With PET-OMat-S (machine-learned potential), we obtain for CaCo2Si2 (I4/mmm) an average volume per atom of 15 Å3/atom.

Calculations on Ta₃V₂Mo₃ (Immm) with r2SCAN+SOC yield an electronic density of states near the Fermi level (within about 0.2 eV) of 0.821 states/eV per atom.

With mBEEF, we obtain for a lead-on-indium substitution (PbIn) (site 1 of 2) in Cu₁₅In₄ (P4/mmm) (Pb doping level: 25%) an electronic density of states near the Fermi level (within about 0.4 eV) of 0.306 states/eV per atom.

Calculations on MnAl₄(110) (I4/m) (thickness t = 4.4 Å) with PBEsol+SOC yield a vacuum work function of 4.1 eV.

Calculations on CoNiCu₂(11-20) (P-6m2) (thickness t = 4.9 Å) with hybrid DFT (HSE06) (remark: doubtful: the cells may be in different spin or electronic states, so their differences needn't come from the stated change) yield an electronic density of states near the Fermi level (within about 0.2 eV) of 0.338 states/eV per atom, a spin polarisation near the Fermi level of 0.43 % and a maximum local spin moment of 2.084 μB.

With r2SCAN+rVV10, we obtain for a neutral nickel monovacancy (VNi) (next to 8 Ni and 2 Si) in YNi₁₁Si (C2/m) (cell size N_atoms = 26) an electronic density of states near the Fermi level (within about 0.4 eV) of 0.967 states/eV per atom, a spin polarisation near the Fermi level of -54.99 %, a net spin magnetization integrated over the cell of 10.22 μB and a maximum local spin moment of 0.689 μB.

Calculations on KHI₂(100) (I4/mcm) (thickness t = 11.8 Å) with hybrid DFT (HSE06) yield a computed band gap of 4.8 eV.

Calculations on PbTi₃O₇ (P2₁/m) with DFT (r2SCAN) yield a median energy of optical excitations of 6.314 eV.

With hybrid DFT (HSE06), we obtain for an iridium-on-zinc substitution (IrZn) in stannite copper zinc germanium sulfide (I-42m) (1/4 substitution) a computed HOMO-LUMO gap of 0.000 eV.

Calculations on a neutral P vacancy in LaZnPS (R-3m) (32-atom cell, from the pure elements) with PET-OMat-S (machine-learned potential) yield a defect formation energy of 2.3 eV.

With DFT (PBEsol), we obtain for the (11-20) surface of NaSmTe2 (R-3m) (4.5 Å film) a vacuum work function of 4.9 eV.

With r2SCAN+SOC, we obtain for the (110) surface of fluorite-type PtSn2 (Fm-3m) (6.8 Å film) a γ_surf of 0.7 J/m^2.

With hybrid DFT (HSE06), we obtain for AgTlS(010) (Pnma) (thickness t = 8.7 Å) a valence band maximum below the vacuum level of 5.5 eV.

Calculations on a neutral F vacancy in TaO2F (Imma) (32-atom cell) with hybrid DFT (HSE06) yield a computed max. energy gap near E_F of 3.850 eV and a computed HOMO-LUMO gap of 0.000 eV. Experimentally, undoped TaO2F (Pm-3m) has an optical gap of 4.1 eV (powder, diffuse reflectance).

With DFT-LDA, we obtain for RuPtNi₂(110) (P4/mmm) (thickness t = 5.6 Å) (remark: doubtful) an electronic density of states near the Fermi level (within about 0.2 eV) of 1.558 states/eV per atom.

With optB88-vdW, we obtain for Ir₃Rh₅(110) (P4/mmm) (thickness t = 3.8 Å) (remark: doubtful: it includes the strain energy of another functional's geometry) a γ_surf of 2.9 J/m^2.